Computed values

When a C atom (bonded to 3 H and C; one of 4 alike) of intact adsorbed SiH2(NEt2)2 on clean CoSi₂(111) surface with Si–Co–Si trilayer termination (adsorption density 0.91 nm⁻²) is calculated with RPBE ΔSCF on r²SCAN+rVV10 geometries (remark: not checked against measurements; partly dissociated, with a bond stretched by over 18%; at best metastable, as a reacted form is lower), the core-level C 1s binding-energy shift (relative to C bonded to 3 H and C in gaseous SiH2(NEt2)2, after adding the adsorbate-free surface's work function) is -0.54 eV.